DFT results

MS0 run on Mg2STe (R3m), neutral S vacancy, 64-atom cell, from the pure elements (remark: doubtful: it includes the strain energy of another functional's geometry) finished: defect formation energy = 4.57 eV
HSE06 run on Co3PtAl4 (P4/mmm), Ir substituting for Co (site 3 of 3), 1 in 12 finished: density of electronic states g(E) within roughly 0.4 eV on either side of the Fermi level = 0.237 states/eV per atom